First-principles data

## AlYSi (No. 187)
r²SCAN results
plasma frequency: 2.13 eV
rms Fermi velocity: 5.31 ×10⁵ m/s
resistivity times mean free path: 61.0 ×10⁻¹⁶ Ω m²
lowest plasma frequency: 2.08 eV
highest plasma frequency: 2.15 eV
resistivity times mean free path along best axis: 60.7 ×10⁻¹⁶ Ω m²